Calculated properties

According to r2SCAN ΔSCF, a Zn atom (neighbours O at 1.94 and 1.96 Å; H at 1.75 Å; nearest metal Ga at 2.56 Å; 1.34 Å from the defect) at an O vacancy holding one H (charge -1; as H on metal; the missing O was bonded to 1 Ga and 2 Zn; nearest metals Zn at 1.3 Å, Zn at 1.6 Å, Ga at 1.7 Å, In at 3.1 Å and Zn at 3.5 Å) in low-density a-InGaZnO4 model with ρ = 5.24 g·cm⁻³ (remark: not checked against measurements; a learned potential made the glass; metals trap two of the electrons, and in HSE06 such forms are almost never as stable as charge +1; without the cell's charged background, about 0.2 eV higher per unit of positive charge) has a Zn 2p core-level shift (CLS) from the mean Zn binding energy in the pristine film of 0.07 eV.